Q: What does r2SCAN give for the (130) surface of CaAlO(BO3) [Ccc2] (ending in O over Ca (out of CaB), B (out of CaB), O and 3 O)?
A: The occupied surface-state energy relative to the VBM is 1.30 eV, the empty surface state depth below EC is 0.23 eV and the isotropic surface stress f (tensile positive) is -0.2 N/m.

Q: What does r2SCAN+rVV10 with HSE06 band edges give for O on As's site in RbGe3As3 [Pnma] (site 4c at 0.12 0.25 0.42) (remark: further charges may be stable)?
A: The ZPL (e⁻ capture at q = +1) is 0.65 eV, the relaxation energy for electron capture in charge state +1 is 0.16 eV, the mean phonon energy Eph for capture of an electron by the +1 charge state is 17 meV, the lower limit of the Huang-Rhys parameter for electron capture at q = +1 is 9.8, the classical energy barrier to non-radiative electron capture by the defect in charge state +1 is 0.37 eV and the peak emission energy Eem for electron capture at charge +1 (if radiative) is 0.49 eV.

Q: What does r2SCAN give for dilute oxygen-site boron in Ruddlesden-Popper distrontium iridium tetroxide (remark: with a chemical potential of -1.63 eV for the replaced atom)?
A: The heat of solution ΔH_sol from the pure element is 0.73 eV.

Task: estimate the r2SCAN with HSE06 band edges result for an oxygen vacancy in O₄Y₂Zn [#12] (lattice site 4i, frac. coords [0.08, 0, 0.65]) (remark: further charges may be stable).
Answer: number of unpaired electrons in the +2 charge state 0.00, number of unpaired electrons in the +1 charge state 1 and number of unpaired electrons in the 0 charge state 0.00